Simulation summary

formula; symmetry; theory; result
B4 Mg1 Sc1; P6/mmm; r²SCAN; "mass density 3.17 g cm⁻³; decomposition energy (negative if stable) 7 meV/atom; E_coh 5.61 eV atom⁻¹; DOS at E_F 0.15 per eV per atom"
Hf1 Si1 Ta1; I4/mmm; r²SCAN; "mass density 12.11 g cm⁻³; E_coh 7.03 eV atom⁻¹; DOS at E_F 0.384 per eV per atom"
Cs6 Ga1 O3; Immm; r²SCAN; "mass density 2.42 g cm⁻³; decomposition energy (negative if stable) 92 meV/atom; E_coh 2.66 eV atom⁻¹; DOS at E_F 0.43 per eV per atom"
O8 Sc7 Y1; Fm-3m; r²SCAN; "mass density 4.87 g cm⁻³; decomposition energy (negative if stable) 133 meV/atom; E_coh 6.52 eV atom⁻¹; DOS at E_F 0.46 per eV per atom"
C1 Hf1 N1 Ta1; P4/mmm; r²SCAN; "mass density 14.08 g cm⁻³; E_coh 7.92 eV atom⁻¹; DOS at E_F 0.31 per eV per atom"
O6 Sn1 W2; P4_2/mnm; r²SCAN+U; "mass density 9.06 g cm⁻³; decomposition energy (negative if stable) 8 meV/atom"
Ge5 P6 Se5; Pm; r²SCAN+rVV10; "mass density 4.32 g cm⁻³; decomposition energy (negative if stable) 45 meV/atom; E_coh 3.56 eV atom⁻¹"
As1 Be1 In1 Te1; R3m; r²SCAN+rVV10; "mass density 5.31 g cm⁻³; E_coh 3.40 eV atom⁻¹; DOS at E_F 0.008 per eV per atom"